DFT results

- tetragonal MnFeAl (space group P4/nmm): PBEsol magnetic moment 0.59 μB/atom
- Zr3MoRh2 (space group P4/mmm): PBEsol DOS near E<sub>F</sub> (about ±0.4 eV) 0.691 states/eV per atom
- orthorhombic Cu<sub>3</sub>AsS<sub>2</sub>Se<sub>2</sub> (space group Fmm2), Sn-on-As substitution, site fraction 1/4: SG4 DOS near E<sub>F</sub> (about ±0.4 eV) 0.379 states/eV per atom
- tetragonal PdSi<sub>3</sub>P<sub>4</sub> (space group I-42m), neutral antisite P on the Si sublattice (site 1 of 2), supercell size: 32 atoms, reference: pure elements: SevenNet-0 (machine-learned potential) defect formation energy 0.56 eV